TaNb2Co9 (R-3m) was studied in PBEsol+DMFT, where its largest screened d-shell local moment in the paramagnetic phase equals 0.244 μ_B, its largest unscreened (instantaneous) d-shell local moment equals 1.733 μ_B and its mass enhancement m*/m equals 1.506.
Within SevenNet-0 (machine-learned potential), the (11-20) surface of TlMnSbI6 (P312) (11.3 Å film) is found to have a γ_surf of 0.05 J/m².